First-principles data

Within PW91, LiLaAg2 (space group P4/mmm, tetragonal) (remark: doubtful: the cell and its end members may not have kept one structure) is found to have an energy of mixing ΔE_mix (reference states: LiAg and LaAg, both in space group Pm-3m) of 129.1 meV per atom.